First-principles data

## anti-Ruddlesden-Popper Ca₄P₂O(001) grown on cubic BaSnO₃(100)
r²SCAN+rVV10 results
work of separation: 2.09 J/m²
shortest distance across: 2.32 Å
interface dipole: 0.134 eV

## cubic Cs₂PtCl₆(111) grown on cubic Cs₂SnCl₆(111)
r²SCAN+rVV10 results
work of separation: 0.339 J/m²
shortest distance across: 3.60 Å
interface dipole: 0.0834 eV

## P21/m V2O5(001) on R-3m GeSb2Te4(0001)
r²SCAN+rVV10 results
work of separation: 0.358 J/m²
shortest distance across: 2.91 Å
interface dipole: 2.50 eV

## rutile RuO₂(110) grown on tetragonal TiAl(001)
r²SCAN+rVV10 results
work of separation: 6.55 J/m²
shortest distance across: 1.83 Å
contact potential: 0.778 eV

## P-62m Pd2Si(10-10) on P63/mmc Be(10-10), fit 4
r²SCAN+rVV10 results
work of separation: 3.58 J/m²
shortest distance across: 2.19 Å
contact potential: 0.0918 eV

## zircon-type ZrSiO₄(100) grown on cubic BAs(111)B
r²SCAN+rVV10 results
work of separation: 0.792 J/m²
shortest distance across: 1.35 Å
interface dipole: -1.23 eV

## rhombohedral LaCuO₃(01-12) grown on tetragonal Ba₂OTe(001)
r²SCAN+rVV10 results
remark: this method failed a lab check: work of separation
work of separation: 1.56 J/m²

## tetragonal MnGa(001) grown on trigonal Sm₂O₂S(01-11), coincidence cell 3
r²SCAN+rVV10 results
remark: this method failed a lab check: work of separation
work of separation: 1.16 J/m²